Relaxed structures from a DFT study of these cases:
- an N vacancy with added H and F near the interface of Si3N4 on Si(001)
- an N vacancy near the interface of Si3N4 on Si(001)

They can include metastable forms and reference structures, such as a clean host or a free molecule. Learned potentials proposed many of the starting structures, and made any amorphous part.

A periodic cell (FH19N71Si163, charge +1), relaxed in r2SCAN:
254
Lattice="11.5491 0 0 0 11.5491 0 0.5542 0.4135 28.1478" pbc="T T T"
N 6.847 3.525 0.026
N 11.386 5.026 0.092
Si 6.553 8.948 0.053
N 6.542 10.637 0.114
H 0.101 5.985 0.286
N 4.03 3.931 0.468
N 4.152 0.215 0.573
Si 9.702 0.443 0.806
Si 9.914 4.551 0.99
Si 9.703 8.449 0.982
Si 2.474 3.46 1.155
Si 5.633 3.795 1.22
Si 2.547 11.516 1.249
Si 2.811 7.727 1.327
Si 5.643 11.415 1.414
Si 5.205 7.83 1.551
Si 9.963 2.361 2.218
Si 2.122 5.667 2.344
Si 9.758 6.383 2.384
Si 5.882 5.806 2.511
Si 9.621 10.196 2.486
Si 5.99 1.916 2.58
Si 2.163 9.635 2.582
Si 2.267 1.804 2.711
Si 5.717 9.678 2.93
Si 8.035 2.162 3.725
Si 0.182 6.059 3.699
Si 0.2 2.149 3.786
Si 7.867 6.049 3.777
Si 0.097 9.887 3.764
Si 3.964 5.774 3.888
Si 7.822 9.848 3.959
Si 4.147 1.932 4.059
Si 3.842 9.737 4.222
Si 0.188 4.112 5.103
Si 7.932 4.079 5.116
Si 0.171 7.93 5.137
Si 0.169 0.227 5.19
Si 7.897 0.273 5.226
Si 7.855 7.887 5.243
Si 4.052 3.93 5.3
Si 3.954 7.703 5.317
Si 4.011 0.124 5.495
Si 9.837 4.064 6.508
Si 9.817 7.865 6.547
Si 9.817 0.187 6.594
Si 2.068 4.037 6.558
Si 6.026 4.037 6.558
Si 5.935 7.844 6.598
Si 2.026 7.853 6.608
Si 2.018 0.208 6.684
Si 6.02 0.193 6.684
Si 9.826 2.16 7.907
Si 9.828 5.954 7.923
Si 9.821 9.778 7.94
Si 2.049 2.161 7.98
Si 5.989 2.156 7.977
Si 2.064 5.938 7.952
Si 5.979 5.938 7.954
Si 2.078 9.774 7.968
Si 5.985 9.763 7.97
Si 4.02 2.165 9.286
Si 7.927 2.164 9.306
Si 11.698 2.162 9.342
Si 11.723 5.941 9.328
Si 4.02 5.966 9.277
Si 7.907 5.957 9.294
Si 4.032 9.785 9.296
Si 7.905 9.752 9.326
Si 11.729 9.756 9.343
Si 4.035 0.197 10.584
Si 7.915 0.198 10.587
Si 11.733 0.187 10.616
Si 4.014 4.081 10.671
Si 7.902 4.083 10.701
Si 11.732 4.073 10.734
Si 7.911 7.829 10.713
Si 11.746 7.828 10.733
Si 4.035 7.858 10.685
Si 2.123 0.221 11.944
Si 5.975 0.235 11.901
Si 5.937 4.099 12.025
Si 9.818 11.689 11.957
Si 2.128 4.095 12.086
Si 9.815 4.093 12.082
Si 2.137 7.846 12.104
Si 5.962 7.837 12.056
Si 9.824 7.802 12.101
Si 6.036 9.868 13.231
Si 2.163 2.118 13.341
Si 5.91 2.138 13.291
Si 9.818 2.08 13.252
Si 9.829 9.78 13.349
Si 2.104 9.871 13.311
Si 5.922 5.94 13.524
Si 9.833 5.94 13.588
Si 2.166 5.951 13.586
Si 7.873 2.026 14.522
Si 4.109 10.004 14.503
Si 11.737 2.059 14.576
Si 7.896 9.753 14.67
Si 11.745 9.823 14.709
Si 4.056 2.215 14.763
Si 7.837 5.86 14.902
Si 11.796 5.958 14.985
Si 4.074 5.977 15.067
Si 7.882 11.73 15.929
Si 4.098 0.251 16.028
Si 4.146 8.255 15.964
Si 11.667 11.774 16.018
Si 7.898 3.755 16.062
Si 11.771 3.819 16.099
Si 7.788 7.875 16.133
Si 0.329 8.025 16.236
Si 4.071 3.896 16.49
H 9.61 9.789 17.179
Si 2.109 0.311 17.26
Si 9.7 0.68 17.317
Si 9.824 3.139 17.252
Si 9.768 8.294 17.278
Si 2.392 8.763 17.401
Si 6.05 11.703 17.37
Si 5.929 8.544 17.46
Si 6.195 3.233 17.623
Si 1.983 3.258 17.573
N 6.073 10.145 18.175
N 2.097 10.348 18.281
N 6.273 1.56 18.446
N 2.808 7.46 18.516
H 6.422 6.709 18.84
H 11.619 7.129 18.809
N 5.683 7.402 18.755
N 9.798 3.938 18.879
H 6.806 10.094 18.897
F 0.391 0.945 18.957
N 1.376 4.268 19.042
N 6.665 4.324 18.954
N 4.038 5.119 19.422
Si 4.202 6.857 19.399
Si 1.371 7.341 19.47
N 11.026 9.929 19.515
Si 9.701 11.094 19.483
Si 9.779 8.648 19.589
Si 8.222 4.031 19.692
Si 11.293 4.171 19.726
Si 1.171 10.164 19.774
N 8.57 9.9 20.019
Si 6.376 1.678 20.207
Si 5.374 4.301 20.18
Si 2.509 4.911 20.239
N 1.601 8.729 20.49
Si 11.713 0.984 20.565
H 1.344 2.801 20.622
N 7.79 2.604 20.657
N 5.074 2.707 20.697
N 11.885 2.69 20.722
N 10.107 0.58 20.791
N 1.733 6.331 20.752
H 3.945 10.312 20.865
H 9.472 1.334 21.047
N 9.284 7.707 20.983
H 6.072 8.676 21.012
N 1.383 11.44 21.025
N 8.406 5.025 21.096
N 10.98 5.01 21.237
N 4.131 7.175 21.181
N 5.948 0.541 21.485
Si 2.544 7.734 21.501
H 6.493 5.815 21.599
Si 8.284 9.142 21.586
N 5.773 5.104 21.663
Si 9.599 6.129 21.691
N 3.06 4.369 21.807
N 6.558 9.175 21.757
N 3.934 10.403 21.883
Si 8.237 3.598 22.032
Si 4.855 1.779 22.15
Si 11.2 3.538 22.134
Si 4.274 5.714 22.214
Si 5.66 10.553 22.295
Si 2.609 11.45 22.32
N 3.127 1.57 22.355
N 9.75 2.82 22.423
H 11.566 8.726 22.456
H 11.049 11.307 22.85
Si 2.514 3.111 22.873
N 11.285 7.938 23.029
N 2.376 8.084 23.093
N 0.816 3.045 23.227
N 8.942 9.51 23.2
N 9.294 6.376 23.422
N 7.941 3.793 23.742
N 8.205 0.93 23.845
N 5.413 2.014 23.806
Si 9.803 8.066 23.828
N 10.886 11.463 23.84
Si 9.065 2.407 23.941
N 4.208 5.94 23.916
Si 1.083 7.416 23.924
N 2.104 10.825 23.885
N 6.029 10.806 23.996
N 1.346 5.772 24.088
H 4.436 7.906 24.224
Si 9.205 11.054 24.169
Si 2.655 9.215 24.34
Si 6.566 0.863 24.439
N 3.078 3.528 24.396
Si 8.375 5.313 24.501
H 0.599 5.277 24.576
N 4.292 8.799 24.685
Si 2.817 5.207 24.76
Si 0.784 11.515 24.825
Si 11.973 2.732 24.861
N 7.035 6.301 24.885
Si 5.489 5.634 25.023
N 10.265 2.498 25.08
Si 4.465 2.784 25.083
N 1.382 8.405 25.325
Si 5.545 9.75 25.291
N 1.279 1.473 25.546
N 10.083 8.387 25.547
N 5.234 4.132 25.793
N 8.783 10.821 25.84
N 11.935 4.078 25.908
N 9.104 4.87 26.021
N 6.564 1 26.178
N 11.881 10.689 26.188
N 3.915 1.718 26.317
Si 10.295 3.71 26.269
N 6.969 8.831 26.279
Si 11.652 9.011 26.284
Si 8.804 9.213 26.354
N 2.803 5.337 26.493
Si 6.758 7.072 26.451
N 4.73 10.566 26.515
N 5.182 6.512 26.567
Si 5.028 0.618 27.004
Si 2.299 1.706 26.958
H 4.041 10.018 27.015
Si 7.993 11.928 27.025
Si 4.434 5.057 27.078
Si 1.407 4.57 27.171
H 10.257 3.237 27.647
Si 8.574 5.077 27.695
N 7.785 6.577 27.688
N 9.042 1.31 27.881
N 2.051 3.176 27.941
Si 11.997 11.05 27.863
H 2.989 8.33 28.042
N 11.601 9.209 28.049
N 2.033 11.873 28.008
H 7.738 2.97 28.119
H 8.369 7.308 28.085
N 8.835 8.997 28.063

A periodic cell (FH19N71Si163, charge +1), relaxed in r2SCAN:
254
Lattice="11.5491 0 0 0 11.5491 0 0.5542 0.4135 28.1478" pbc="T T T"
N 6.841 3.525 0.028
N 11.381 5.026 0.098
Si 6.546 8.948 0.056
N 6.537 10.635 0.121
H 0.095 5.986 0.286
N 4.023 3.926 0.472
N 4.146 0.213 0.577
Si 9.699 0.444 0.801
Si 9.908 4.556 0.996
Si 9.7 8.449 0.982
Si 2.467 3.455 1.158
Si 5.627 3.794 1.22
Si 2.81 7.723 1.329
Si 2.542 11.511 1.252
Si 5.637 11.414 1.417
Si 5.202 7.83 1.555
Si 9.962 2.361 2.216
Si 2.12 5.663 2.344
Si 9.76 6.387 2.388
Si 5.881 5.805 2.51
Si 9.623 10.198 2.483
Si 5.989 1.915 2.579
Si 2.163 9.631 2.584
Si 2.266 1.8 2.713
Si 5.716 9.678 2.933
Si 8.036 2.161 3.721
Si 0.185 6.06 3.698
Si 0.201 2.15 3.784
Si 7.867 6.049 3.775
Si 0.098 9.886 3.763
Si 3.964 5.773 3.886
Si 7.824 9.848 3.955
Si 4.148 1.932 4.057
Si 3.842 9.736 4.223
Si 0.194 4.112 5.1
Si 7.938 4.079 5.111
Si 0.178 7.931 5.134
Si 0.174 0.228 5.186
Si 7.902 0.274 5.221
Si 7.86 7.888 5.239
Si 4.056 3.93 5.298
Si 3.959 7.701 5.315
Si 4.016 0.124 5.493
Si 9.844 4.064 6.502
Si 9.824 7.865 6.54
Si 9.824 0.188 6.588
Si 2.074 4.038 6.555
Si 6.033 4.038 6.552
Si 5.941 7.845 6.593
Si 2.032 7.854 6.606
Si 2.023 0.21 6.681
Si 6.027 0.194 6.678
Si 9.837 2.16 7.9
Si 2.075 5.94 7.949
Si 5.989 5.939 7.947
Si 9.84 5.954 7.915
Si 9.834 9.778 7.929
Si 2.058 2.162 7.976
Si 5.999 2.157 7.97
Si 2.088 9.776 7.963
Si 5.995 9.764 7.962
Si 4.031 2.167 9.28
Si 7.94 2.165 9.297
Si 11.709 2.163 9.337
Si 0.185 5.943 9.322
Si 4.032 5.968 9.272
Si 7.92 5.958 9.284
Si 0.191 9.758 9.335
Si 4.043 9.788 9.289
Si 7.92 9.753 9.312
Si 4.05 0.199 10.576
Si 7.934 0.196 10.571
Si 11.747 0.188 10.609
Si 4.03 4.083 10.664
Si 7.919 4.085 10.69
Si 11.745 4.075 10.727
Si 0.21 7.831 10.725
Si 7.928 7.832 10.698
Si 4.052 7.862 10.678
Si 2.138 0.223 11.935
Si 5.997 0.23 11.883
Si 9.832 11.688 11.947
Si 5.957 4.099 12.013
Si 5.985 7.843 12.042
Si 2.143 4.099 12.077
Si 9.829 4.097 12.075
Si 9.837 7.807 12.091
Si 2.153 7.853 12.092
Si 9.832 2.081 13.238
Si 6.064 9.87 13.222
Si 2.179 2.122 13.33
Si 5.947 2.131 13.267
Si 9.841 9.782 13.342
Si 2.122 9.875 13.305
Si 5.953 5.946 13.504
Si 9.848 5.947 13.577
Si 2.185 5.958 13.571
Si 7.897 2.026 14.521
Si 4.135 10.001 14.487
Si 11.748 2.065 14.562
Si 4.093 2.199 14.726
Si 7.916 9.759 14.673
Si 11.759 9.829 14.699
Si 7.857 5.865 14.899
Si 4.106 5.995 15.033
Si 11.814 5.98 14.966
Si 7.914 11.737 15.939
Si 4.13 0.245 16.011
Si 4.172 8.26 15.956
Si 11.668 11.78 16.009
Si 7.937 3.758 16.058
Si 11.781 3.842 16.072
Si 7.806 7.878 16.132
Si 0.339 8.039 16.23
Si 4.164 3.909 16.415
Si 2.126 0.282 17.215
H 9.619 9.796 17.177
Si 9.728 0.692 17.344
Si 9.854 3.153 17.267
Si 9.779 8.302 17.284
Si 2.093 3.183 17.354
Si 2.413 8.767 17.387
Si 6.075 11.708 17.37
Si 5.949 8.547 17.463
Si 6.238 3.232 17.623
N 6.097 10.15 18.173
N 2.113 10.35 18.27
N 6.287 1.565 18.447
N 2.832 7.451 18.489
H 11.657 7.069 18.731
N 5.696 7.412 18.764
F 0.475 1.019 18.944
N 9.794 3.968 18.878
H 6.452 6.743 18.883
H 6.829 10.102 18.897
N 6.678 4.328 18.953
N 1.49 4.021 19.077
N 4.064 5.114 19.418
Si 4.216 6.853 19.398
Si 1.384 7.333 19.422
H 1.571 3.095 19.518
N 11.045 9.919 19.497
Si 9.749 11.107 19.52
Si 9.781 8.658 19.596
Si 8.226 4.038 19.707
Si 11.244 4.091 19.827
Si 1.181 10.169 19.775
N 8.592 9.923 20.033
Si 6.385 1.679 20.217
Si 5.396 4.3 20.186
Si 2.568 4.883 20.27
N 1.596 8.704 20.459
Si 11.788 1.078 20.564
N 7.79 2.611 20.665
N 5.077 2.708 20.697
N 1.727 6.288 20.681
N 10.195 0.563 20.82
N 11.802 2.733 20.754
H 3.95 10.297 20.866
N 9.277 7.712 20.983
H 6.086 8.695 20.99
N 1.413 11.446 21.001
H 9.571 1.32 21.099
N 8.393 5.028 21.112
N 4.114 7.159 21.178
N 10.959 5.024 21.279
N 5.947 0.542 21.489
Si 2.521 7.705 21.482
H 6.508 5.809 21.617
Si 8.289 9.152 21.592
N 5.777 5.109 21.669
Si 9.592 6.132 21.703
N 3.077 4.366 21.826
N 6.563 9.181 21.75
N 3.939 10.393 21.883
Si 11.182 3.499 22.145
Si 8.224 3.6 22.056
Si 4.852 1.78 22.155
Si 4.281 5.712 22.23
Si 5.66 10.552 22.296
Si 2.614 11.446 22.308
N 3.131 1.562 22.361
N 9.713 2.824 22.477
H 11.551 8.739 22.484
H 11.012 11.388 22.843
Si 2.483 3.092 22.862
N 11.268 7.933 23.029
N 2.354 8.067 23.073
N 8.934 9.514 23.21
N 0.795 3.024 23.252
N 9.272 6.386 23.432
N 5.409 2.011 23.812
N 7.901 3.805 23.768
Si 9.789 8.066 23.836
N 10.876 11.47 23.848
N 8.189 0.93 23.864
N 4.202 5.941 23.927
Si 1.067 7.402 23.92
N 2.097 10.817 23.872
Si 9.031 2.418 23.98
N 6.017 10.801 24
N 1.337 5.76 24.082
H 4.422 7.891 24.236
Si 9.199 11.06 24.181
Si 2.642 9.205 24.32
Si 6.553 0.857 24.448
N 3.068 3.519 24.385
Si 8.359 5.322 24.513
H 0.588 5.256 24.556
N 4.277 8.794 24.678
Si 2.807 5.193 24.759
Si 0.78 11.511 24.818
Si 11.947 2.718 24.879
N 7.021 6.31 24.901
Si 5.48 5.633 25.036
N 10.238 2.492 25.116
Si 4.451 2.781 25.081
N 1.374 8.396 25.314
Si 5.528 9.746 25.291
N 1.267 1.465 25.557
N 10.075 8.385 25.553
N 5.219 4.129 25.797
N 11.923 4.073 25.918
N 8.78 10.82 25.853
N 9.098 4.886 26.032
N 6.552 0.993 26.186
N 11.884 10.679 26.182
N 3.904 1.715 26.32
Si 10.283 3.72 26.284
N 6.958 8.832 26.289
Si 11.648 9.004 26.28
Si 8.798 9.211 26.362
N 2.791 5.329 26.493
Si 6.743 7.075 26.465
N 4.717 10.562 26.519
N 5.168 6.51 26.58
Si 5.016 0.614 27.006
Si 2.29 1.702 26.962
H 4.015 10.02 27.007
Si 7.984 11.927 27.032
Si 4.421 5.052 27.083
Si 1.397 4.565 27.175
H 10.242 3.257 27.667
Si 8.565 5.084 27.704
N 7.768 6.58 27.705
N 9.028 1.314 27.891
N 2.042 3.172 27.948
Si 11.992 11.046 27.856
H 2.985 8.327 28.045
N 11.596 9.206 28.046
N 2.026 11.869 28.013
H 7.734 2.971 28.119
H 8.356 7.31 28.096
N 8.828 8.995 28.07

A periodic cell (FH19N71Si163, charge -1), relaxed in r2SCAN:
254
Lattice="11.5491 0 0 0 11.5491 0 0.5542 0.4135 28.1478" pbc="T T T"
N 6.849 3.529 0.022
Si 6.556 8.948 0.048
N 11.388 5.023 0.09
N 6.549 10.636 0.122
H 0.1 5.985 0.275
N 4.028 3.921 0.467
N 4.152 0.226 0.576
Si 9.705 0.45 0.802
Si 9.912 4.555 0.983
Si 9.706 8.459 0.981
Si 2.469 3.452 1.146
Si 5.633 3.792 1.214
Si 2.545 11.515 1.24
Si 2.815 7.718 1.321
Si 5.642 11.412 1.413
Si 5.208 7.828 1.546
Si 9.963 2.364 2.216
Si 2.124 5.659 2.34
Si 9.764 6.384 2.38
Si 5.883 5.801 2.506
Si 9.625 10.199 2.487
Si 5.993 1.913 2.575
Si 2.164 9.628 2.571
Si 2.264 1.799 2.703
Si 5.715 9.673 2.928
Si 8.036 2.155 3.721
Si 0.187 6.049 3.697
Si 0.201 2.141 3.782
Si 7.871 6.041 3.773
Si 0.102 9.876 3.761
Si 3.965 5.765 3.885
Si 4.145 1.926 4.048
Si 7.822 9.84 3.954
Si 3.839 9.726 4.216
Si 0.193 4.1 5.103
Si 7.935 4.069 5.115
Si 0.177 7.918 5.136
Si 0.174 0.216 5.183
Si 7.897 0.264 5.221
Si 7.858 7.878 5.24
Si 4.053 3.92 5.297
Si 3.955 7.692 5.316
Si 4.006 0.117 5.481
Si 9.842 4.043 6.505
Si 9.822 7.848 6.543
Si 9.822 0.171 6.584
Si 2.072 4.021 6.561
Si 6.027 4.022 6.557
Si 2.029 7.838 6.612
Si 5.937 7.831 6.596
Si 2.02 0.196 6.681
Si 6.012 0.183 6.669
Si 9.832 2.135 7.904
Si 9.837 5.931 7.917
Si 9.828 9.763 7.93
Si 2.053 2.142 7.983
Si 5.986 2.134 7.972
Si 2.071 5.921 7.958
Si 5.985 5.922 7.953
Si 2.08 9.764 7.967
Si 5.978 9.758 7.956
Si 4.024 2.143 9.295
Si 7.928 2.13 9.294
Si 11.702 2.138 9.346
Si 4.029 5.944 9.284
Si 7.918 5.927 9.289
Si 11.727 5.917 9.33
Si 7.903 9.745 9.297
Si 11.732 9.743 9.343
Si 4.033 9.769 9.298
Si 4.039 0.173 10.597
Si 7.923 0.169 10.588
Si 11.741 0.167 10.631
Si 7.904 4.039 10.689
Si 11.737 4.047 10.739
Si 4.023 4.056 10.68
Si 4.039 7.84 10.689
Si 7.912 7.826 10.669
Si 11.747 7.811 10.726
Si 5.987 0.199 11.909
Si 2.13 0.196 11.968
Si 5.954 4.056 12.025
Si 5.989 7.798 12.03
Si 9.823 11.677 11.971
Si 2.134 4.072 12.093
Si 9.808 4.06 12.069
Si 2.133 7.81 12.105
Si 9.805 7.815 12.062
Si 6.07 9.812 13.222
Si 5.919 2.096 13.303
Si 9.848 2.062 13.278
Si 2.107 9.831 13.322
Si 2.188 2.098 13.361
Si 9.853 9.765 13.364
Si 5.916 5.912 13.499
Si 9.784 5.948 13.502
Si 2.149 5.922 13.598
Si 7.891 2.002 14.537
Si 4.138 9.898 14.478
Si 11.775 2.05 14.62
Si 7.918 9.733 14.687
Si 4.078 2.159 14.798
Si 11.763 9.807 14.751
Si 7.83 5.839 14.879
Si 11.702 5.949 14.902
Si 4.079 5.91 15.063
Si 11.684 3.878 16.048
Si 4.144 8.161 15.969
Si 4.172 11.684 15.968
Si 7.951 11.712 15.96
Si 7.884 3.742 16.066
Si 7.8 7.844 16.139
Si 11.765 11.77 16.074
Si 11.865 7.936 16.222
Si 4.055 3.874 16.485
H 9.635 9.778 17.165
Si 9.773 0.696 17.349
Si 9.812 3.163 17.264
Si 1.916 4.67 17.299
Si 9.774 8.284 17.294
Si 2.262 11.615 17.279
Si 2.364 8.594 17.402
Si 6.093 11.663 17.364
Si 5.927 8.498 17.46
Si 6.169 3.208 17.607
H 2.61 1.205 18.169
N 6.1 10.101 18.174
N 2.125 10.154 18.266
N 6.27 1.528 18.444
N 2.77 7.42 18.621
H 6.37 6.621 18.792
N 5.669 7.358 18.758
F 0.462 1.079 18.857
N 9.777 3.998 18.865
N 6.628 4.308 18.946
H 6.837 10.048 18.891
N 1.295 4.606 19.011
H 11.582 7.229 18.971
Si 4.192 6.837 19.441
N 3.994 5.11 19.473
N 11.081 9.927 19.515
Si 9.813 11.145 19.544
Si 1.352 7.345 19.618
Si 9.81 8.687 19.602
Si 8.208 4.049 19.672
Si 11.304 4.21 19.735
Si 1.222 10.16 19.786
N 8.64 9.975 20.07
Si 6.387 1.67 20.202
Si 5.343 4.274 20.18
Si 2.444 4.93 20.305
Si 11.894 1.189 20.461
N 7.786 2.615 20.645
N 1.635 8.767 20.594
N 5.067 2.678 20.691
N 11.918 2.849 20.665
N 10.312 0.634 20.802
N 1.755 6.372 20.914
H 3.968 10.271 20.881
N 1.488 11.513 20.923
N 9.293 7.739 20.994
H 9.677 1.38 21.082
N 8.37 5.048 21.086
H 6.081 8.633 21.072
N 4.18 7.178 21.22
N 10.943 5.07 21.256
N 5.969 0.541 21.503
H 6.497 5.759 21.594
Si 2.609 7.77 21.568
Si 8.311 9.169 21.592
N 5.766 5.061 21.672
Si 9.585 6.137 21.677
N 3.066 4.357 21.831
N 6.585 9.185 21.768
N 3.957 10.387 21.898
Si 8.235 3.611 22.015
Si 11.208 3.533 22.06
Si 4.861 1.776 22.152
Si 4.278 5.689 22.221
Si 5.679 10.557 22.298
Si 2.624 11.454 22.285
N 3.15 1.555 22.394
N 9.739 2.846 22.427
H 11.592 8.73 22.447
Si 2.484 3.091 22.847
H 10.997 11.488 22.821
N 11.31 7.979 23.067
N 0.791 3.031 23.214
N 2.421 8.089 23.159
N 8.947 9.529 23.221
N 9.281 6.408 23.42
N 7.929 3.816 23.739
N 5.424 2.024 23.812
Si 9.811 8.082 23.824
N 10.88 11.498 23.835
N 8.206 0.945 23.857
Si 9.061 2.433 23.929
N 4.21 5.931 23.926
Si 1.103 7.43 23.944
N 2.098 10.829 23.867
N 6.037 10.815 24.009
N 1.347 5.785 24.101
Si 9.21 11.072 24.173
H 4.435 7.92 24.257
Si 6.571 0.876 24.442
N 3.058 3.516 24.387
Si 2.664 9.238 24.374
H 0.583 5.277 24.538
Si 8.375 5.333 24.487
N 4.3 8.807 24.733
Si 11.957 2.733 24.842
Si 2.813 5.193 24.75
Si 0.779 11.524 24.802
N 7.028 6.307 24.896
Si 5.487 5.629 25.026
N 10.249 2.507 25.087
Si 4.451 2.786 25.067
Si 5.557 9.765 25.301
N 1.395 8.413 25.361
N 1.266 1.479 25.545
N 10.085 8.389 25.557
N 5.227 4.125 25.794
N 11.932 4.076 25.904
N 8.788 10.829 25.851
N 9.106 4.892 26.018
N 6.566 1.009 26.188
N 11.87 10.7 26.173
N 3.909 1.721 26.314
Si 10.292 3.725 26.258
N 6.973 8.835 26.292
Si 11.649 9.021 26.281
Si 8.81 9.219 26.356
N 2.803 5.328 26.492
Si 6.754 7.072 26.455
N 4.745 10.576 26.533
N 5.183 6.504 26.582
Si 2.291 1.708 26.943
Si 5.028 0.633 27.003
H 4.046 10.03 27.018
Si 7.993 11.933 27.028
Si 4.43 5.048 27.075
Si 1.404 4.566 27.16
H 10.246 3.26 27.642
Si 8.574 5.085 27.687
N 7.779 6.583 27.699
Si 11.992 11.062 27.846
N 9.033 1.319 27.895
N 2.043 3.173 27.94
H 2.99 8.316 28.037
N 11.599 9.229 28.049
N 2.031 11.874 28
H 7.742 2.975 28.111
H 8.375 7.313 28.079
N 8.838 8.999 28.067
